thermal ALD of Cu on Cu(111) from Cu(hfac)2, then CH3CH2I, then H2 (doses: 10 Pa for 2 s then 100 Pa for 10 s then 100 Pa for 10 s, with 5 s purges, hfac: hexafluoroacetylacetonate) was studied in a mean-field microkinetic model on rev-vdW-DF2 (worse than guessing on published processes) (remark: this model missed its lab check; the precursor already loosens a ligand as it lands; the model has no sink for the precursor's carbon, so any that stays limits growth; self-limited growth, with solid C favoured), where its net number of Cu atoms deposited per unit area per cycle at 300 °C equals 1.1 atoms/nm².